Computed values

1. Ti [P6_3/mmc, hexagonal], Li diffusing interstitially: r²SCAN Li magnetic moment in the lowest-energy configuration 0 μ_B, relaxation volume in the lowest-energy state 12.9 Å^3, minimum Li-Ti distance in the ground state 2.16 Å